Dissolved Mg in niobium disilicide (P6222, No. 180) (chemical potentials bounded by the elemental phases or spontaneous vacancy formation, competing compounds not considered) was studied in PBEsol on r2SCAN geometries (remark: the same calculation in r2SCAN missed its lab check), where its equilibrium activation energy of diffusion by Si vacancies, from its most stable site (Nb-rich) equals 2.57 eV and its equilibrium activation energy of diffusion by Si vacancies, from its most stable site (Si-rich) equals 4.32 eV.